the RPA on formation and cohesion (on r²SCAN's orbitals) predicts that BaHf(BO3)2 (space group R-3c) has an atomisation energy per atom within the random phase approximation (RPA) of 6.62 eV/atom and an energy of formation from the elements within the RPA of -3.21 eV/atom.
the RPA on formation and cohesion (on r²SCAN's orbitals) gives O6RuScSr2 (space group P-1, no. 2) an atomisation energy per atom within the random phase approximation (RPA) of 5.54 eV/atom and an energy of formation from the elements within the RPA of -2.706 eV/atom.